DFT results

## (HfO2)0.5(ZrO2)0.36(MgO)0.14 glass
r2SCAN results
remark: a learned potential made the glass
static relative permittivity εr: 19.156